DFT results

Crystal, Case, Method, Remark, "Transition-state destabilisation relative to the clean surface, both energies referenced to the gas (positive = less stable) [eV]"
the reaction HCOOH* → COOH* + H* on Rh(111) precovered with 9.9 CO per nm², 1.01 nm² cell, RPBE//rev-vdW-DF2, the clean surface's value is doubtful, 1.12